Q: What does BSE on r2SCAN give for RuOCl4 in I4?
A: The linear dichroism at the O 1s absorption edge is 8.86 Mb and the redshift of the first oxygen K-edge peak from the conduction band onset by the Bethe-Salpeter equation is 2.7 eV.

Task: estimate the BSE on r2SCAN result for (NO)(B2F7) in P21.
Answer: linear dichroism at the O 1s absorption edge 15.44 Mb and redshift of the first oxygen K-edge peak from the conduction band onset by the Bethe-Salpeter equation 8.6 eV